{"formula": "substitutional indium (In_Hf) near the interface in an amorphous HfO₂-on-In₂O₃ stack, both layers amorphous", "case": "2.2 Å into the amorphous HfO2 from interface 1, at a site bonded to 6 O", "xc": "HSE", "remark": "one site in one model; a metastable level; this method missed its lab check", "Fermi level above the amorphous In₂O₃ VBM at which charge states 0 and -1 have equal formation energy [eV]": 1.08, "(0/-1) charge transition level below the CBM of amorphous In₂O₃ [eV]": 0.96, "Fermi level above the amorphous HfO₂ VBM at which charge states 0 and -1 have equal formation energy [eV]": 1.36, "(0/-1) charge transition level below the CBM of amorphous HfO₂ [eV]": 4.19}